First-principles data

[GGA-PBEsol] (0001) CrSn2 surface [P6422], 12.4 Å thick layer: density of states within about 0.2 eV of the Fermi level = 0.764 states/eV per atom, spin polarisation near the Fermi level = 3.31 %, largest spin moment on one atom = 3.384 μB
[GGA-PBE] L12 Ni3Fe [Pm-3m], (111) surface, 8.2 Å film: density of states within about 0.2 eV of the Fermi level = 0.857 states/eV per atom, spin polarisation near the Fermi level = -68.54 %, largest spin moment on one atom = 2.958 μB
[WC] (1 1 0) Nb surface [Im-3m], 14.0 Å thick layer: density of states within about 0.2 eV of the Fermi level = 1.434 states/eV per atom
[LDA (VWN)] Ru, (0001) thin film, thickness ≈ 13 Å, Pt substituted for the outermost Ru: density of states within about 0.2 eV of the Fermi level = 0.946 states/eV per atom
[GGA-PBEsol] YGa3 [P63/mmc] (remark: doubtful): density of states within about 0.2 eV of the Fermi level = 0.239 states/eV per atom
[GGA-PBE] (1 1 0) body-centered cubic Mo surface, 8.9 Å thick layer: density of states within about 0.2 eV of the Fermi level = 0.971 states/eV per atom
[LDA+SOC] SrHfTe6 [Amm2]: density of states within about 0.2 eV of the Fermi level = 0.344 states/eV per atom
[GGA-PBEsol] (0 0 1) VS surface [Pnma], 5.7 Å thick layer: density of states within about 0.2 eV of the Fermi level = 0.905 states/eV per atom
[LDA (VWN)] (1 1 0) Au2AgSn surface [Cmcm], 10.2 Å thick layer (remark: doubtful): density of states within about 0.2 eV of the Fermi level = 0.300 states/eV per atom
[GGA-PBE] B2 TiOs [Pm-3m], (110) surface, 13.0 Å film: density of states within about 0.2 eV of the Fermi level = 0.614 states/eV per atom
[r²SCAN] (0 0 1) B19 TiPt surface, 9.6 Å thick layer: density of states within about 0.2 eV of the Fermi level = 0.984 states/eV per atom
[GGA-PBE] TiWGe2Si2 [C2]: density of states within about 0.2 eV of the Fermi level = 0.411 states/eV per atom